Calculated properties

## wurtzite Zn0.67Mg0.33O alloyed with Be at 16.7% of the cation sites, stress-free, one quasi-random Zn24Mg16Be8O48 cell, uniform polarization reversal through the layered hexagonal structure
r²SCAN+rVV10 results
remark: this method missed its lab check; real films switch at far lower fields
intrinsic coercive field from the path's steepest slope (forward): 15.8 MV/cm
intrinsic coercive field from the path's steepest slope (backward): 15.8 MV/cm

## wurtzite AlN with Ca on 8.33% of the cation sites and Si on 8.33% of the cation sites, (0001) film at -1% biaxial strain, one quasi-random Al40Ca4Si4N48 cell, uniform polarization reversal through the layered hexagonal structure
LDA results
remark: the same calculation in r2SCAN+rVV10 missed its lab check; real films switch at far lower fields
intrinsic coercive field from the path's steepest slope (forward): 43.6 MV/cm
intrinsic coercive field from the path's steepest slope (backward): 44.1 MV/cm

## calcium-doped ZrO2 in the polar Pca2_1 phase, Ca on 3.12% of cation sites with compensating V_O on 1.56% of O sites, (111) film at +3% biaxial strain, one quasi-random Zr31CaO63 cell, uniform polarization reversal with the polar and spacer layers swapping roles
LDA results
remark: the same calculation in r2SCAN+rVV10 missed its lab check; real films switch at far lower fields
intrinsic coercive field from the path's steepest slope (forward): 6.6 MV/cm
intrinsic coercive field from the path's steepest slope (backward): 5.1 MV/cm

## iron-doped HfO2 in the polar Pca2_1 phase, Fe on 18.8% of cation sites with compensating V_O on 4.69% of O sites, stress-free, one quasi-random Hf26Fe6O61 cell, uniform polarization reversal with the polar and spacer layers swapping roles
LDA results
remark: the same calculation in r2SCAN+rVV10 missed its lab check; an electronic state is unsure; real films switch at far lower fields
intrinsic coercive field from the path's steepest slope (forward): 8.9 MV/cm
intrinsic coercive field from the path's steepest slope (backward): 5.9 MV/cm

## scandium-doped Hf0.5Zr0.5O2 in the polar Pca2_1 phase, Sc on 6.25% of cation sites with compensating V_O on 1.56% of O sites, (111) film at -2% biaxial strain, one quasi-random Hf15Zr15Sc2O63 cell, uniform polarization reversal through the tetragonal structure
LDA results
remark: the same calculation in r2SCAN+rVV10 missed its lab check; real films switch at far lower fields
intrinsic coercive field from the path's steepest slope (forward): 9.3 MV/cm
intrinsic coercive field from the path's steepest slope (backward): 8.9 MV/cm

## wurtzite Al0.83Sc0.17N alloyed with Lu at 8.33% of the cation sites, stress-free, one quasi-random Al36Sc8Lu4N48 cell, uniform polarization reversal through the layered hexagonal structure
r2SCAN results
remark: the same calculation in r2SCAN+rVV10 missed its lab check; real films switch at far lower fields
intrinsic coercive field from the path's steepest slope (forward): 20.1 MV/cm
intrinsic coercive field from the path's steepest slope (backward): 19.6 MV/cm

## wurtzite AlN with In on 25% of the cation sites, with the dopants filling whole columns along c, stress-free, Al36In12N48 cell, uniform polarization reversal through the layered hexagonal structure
r2SCAN results
remark: the same calculation in r2SCAN+rVV10 missed its lab check; real films switch at far lower fields
intrinsic coercive field from the path's steepest slope (forward): 40.5 MV/cm
intrinsic coercive field from the path's steepest slope (backward): 40.5 MV/cm

## polar orthorhombic (Pca21) Hf0.5Zr0.5O2 with Ce on 6.25% of the cation sites, (001) film at -3% biaxial strain, one quasi-random Hf15Zr15Ce2O64 cell, uniform polarization reversal with the polar and spacer layers swapping roles
r²SCAN+rVV10 results
remark: this method missed its lab check; real films switch at far lower fields
intrinsic coercive field from the path's steepest slope (forward): 13.6 MV/cm
intrinsic coercive field from the path's steepest slope (backward): 13.5 MV/cm

## polar orthorhombic (Pca21) ZrO2 with Ga on 12.5% of the cation sites and F on 6.25% of the anion sites, stress-free, one quasi-random Zr28Ga4O60F4 cell, uniform polarization reversal with oxygen crossing the cation planes, through Pbcm
LDA results
remark: the same calculation in r2SCAN+rVV10 missed its lab check; real films switch at far lower fields
intrinsic coercive field from the path's steepest slope (forward): 11.6 MV/cm
intrinsic coercive field from the path's steepest slope (backward): 11.9 MV/cm

## polar orthorhombic (Pca21) HfO2 with Sr on 3.12% of the cation sites and compensating vacancies on 1.56% of the O sites, (001) film at -3% biaxial strain, one quasi-random Hf31SrO63 cell, uniform polarization reversal through the tetragonal structure
r²SCAN+rVV10 results
remark: this method missed its lab check; real films switch at far lower fields
intrinsic coercive field from the path's steepest slope (forward): 18.2 MV/cm
intrinsic coercive field from the path's steepest slope (backward): 9.6 MV/cm

## wurtzite AlN alloyed with La at 8.33% of the cation sites, (0001) film at 0% biaxial strain, one quasi-random Al44La4N48 cell, uniform polarization reversal through the layered hexagonal structure
PBEsol results
remark: the same calculation in r2SCAN+rVV10 missed its lab check; real films switch at far lower fields
intrinsic coercive field from the path's steepest slope (forward): 34.0 MV/cm
intrinsic coercive field from the path's steepest slope (backward): 33.3 MV/cm

## polar orthorhombic (Pca21) HfO2 with Y on 6.25% of the cation sites, compensating vacancies on 1.56% of the O sites and uncompensated vacancies on 1.56% of the O sites, stress-free, one quasi-random Hf30Y2O62 cell, uniform polarization reversal with the polar and spacer layers swapping roles
r²SCAN+rVV10 results
remark: this method missed its lab check; real films switch at far lower fields
intrinsic coercive field from the path's steepest slope (forward): 14.8 MV/cm
intrinsic coercive field from the path's steepest slope (backward): 10.0 MV/cm

## polar orthorhombic (Pca21) Hf0.5Zr0.5O2 with Ti on 9.38% of the cation sites, stress-free, one quasi-random Zr15Hf14Ti3O64 cell, uniform polarization reversal with the polar and spacer layers swapping roles
r2SCAN results
remark: the same calculation in r2SCAN+rVV10 missed its lab check; another path to the same state is lower; real films switch at far lower fields
intrinsic coercive field from the path's steepest slope (forward): 8.5 MV/cm
intrinsic coercive field from the path's steepest slope (backward): 8.8 MV/cm

## Al0.83Sc0.17N (wurtzite, compensated vacancies, cation sites 2.08% vacant, N sites 2.08% vacant), stress-free, one quasi-random Al39Sc8N47 cell, uniform polarization reversal through the layered hexagonal structure
r2SCAN results
remark: the same calculation in r2SCAN+rVV10 missed its lab check; real films switch at far lower fields
intrinsic coercive field from the path's steepest slope (forward): 17.3 MV/cm
intrinsic coercive field from the path's steepest slope (backward): 19.5 MV/cm

## polar orthorhombic (Pca21) ZrO2 with Ga on 6.25% of the cation sites and F on 3.12% of the anion sites, stress-free, one quasi-random Zr30Ga2O62F2 cell, uniform polarization reversal through the tetragonal structure
PBEsol results
remark: the same calculation in r2SCAN+rVV10 missed its lab check; real films switch at far lower fields
intrinsic coercive field from the path's steepest slope (forward): 7.9 MV/cm
intrinsic coercive field from the path's steepest slope (backward): 5.3 MV/cm

## strontium-doped ZrO2 in the polar Pca2_1 phase, Sr on 3.12% of cation sites with compensating V_O on 1.56% of O sites, (001) film at -1% biaxial strain, one quasi-random Zr31SrO63 cell, uniform polarization reversal with oxygen crossing the cation planes, through Pbcm
LDA results
remark: the same calculation in r2SCAN+rVV10 missed its lab check; real films switch at far lower fields
intrinsic coercive field from the path's steepest slope (forward): 16.0 MV/cm
intrinsic coercive field from the path's steepest slope (backward): 16.0 MV/cm